DFT results

## LaCrCoSi2(103) slab (P4/nmm)
r2SCAN results
surface energy: 1.4 J m⁻²

## BaHfWO6 (Pna2_1)
r2SCAN results
average volume per atom: 14 A^3/atom

## MgCN2 (I-42d)
r2SCAN+rVV10 results
average volume per atom: 14 A^3/atom

## gamma′-Fe3NiN
r2SCAN results
formation energy: -0.1 eV per atom

## Hf2Al5Ge (P-4m2)
r2SCAN results
theoretical density: 6.97 g/cm3
energy relative to competing phases: 11 meV atom⁻¹
cohesive energy (E_coh): 4.74 eV per atom
density of states at the Fermi level: 0.18 per eV per atom

## HfCrAs (P-62m)
r2SCAN results
largest local moment: 2.70 Bohr magnetons
saturation magnetization: 0.60 T
Fermi-level spin polarization magnitude: 63 %
energy change from FM to the most stable non-FM ordering: 44 meV per magnetic atom

## Zr8N9 (Cmcm)
r2SCAN results
G: 136 GPa
tensile modulus: 343 GPa

## fluorite-type lanthanum dihydride (Fm-3m), reaction: release_H2
the RPA on a reaction (on r2SCAN's orbitals) results
RPA H2 release energy: 1.98 eV per molecule

## SrMg2O3 (Pmmn)
r2SCAN results
formation energy: -2.9 eV per atom

## NaAgSiF6 (P2_12_12_1)
r2SCAN results
formation energy: -2.9 eV per atom

## VN2O7 (P21/c)
r2SCAN+U+rVV10 results
theoretical Eg (direct): 1.13 eV

## half-Heusler FeNiSb
r2SCAN results
theoretical density: 7.95 g/cm3
energy relative to competing phases: 107 meV atom⁻¹
cohesive energy (E_coh): 4.02 eV per atom
density of states at the Fermi level: 0.10 per eV per atom